Computed values

InSb (F-43m) with Ge on 1.56% of the In sites (2.3×10²⁰ cm⁻³), periodic array of neutral dopants, at the undoped r2SCAN+rVV10 lattice, site symmetry -43m | r2SCAN (remark: not checked against measurements) | mean nearest-neighbor distance of Ge: 2.731 Å | displacement of Ge from the lattice site: 0.00 Å | mean nearest-neighbor distance of the replaced atom in the undoped host: 2.824 Å